DFT results

| Formula | Symmetry | Case | Functional | Calculated band gap [eV] |
|---|---|---|---|---|
| ordered MgS0.5Se0.5 | No. 166 | -1% (0001) biaxial strain | PBEsol | 1.88 |
| Pb4CdSTe4 | No. 160 | under +3.6% shear between [11-20] and [1-100] | mTASK | 1.17 |